First-principles data

Compound; System; Method; Remark; Cu 2p3/2 binding energy (referenced to the Fermi level, calibrated to one measured line) [eV]; Cu 2p3/2 chemical shift referenced to the substrate's own Cu 2p3/2 line [eV]
clean Cu(100); "surface Cu atom (bonded to 8 Cu, and to O of the adsorbate; level with the adsorbate-free surface's top heavy atom; one of 4 alike) beside intact adsorbed Mo(CO)6, coverage 0.99 per nm²"; PBEsol ΔSCF on r²SCAN+rVV10 geometries; "its lab check passed, but had no case like this; at best metastable, as a reacted form is lower"; 932.49; -0.32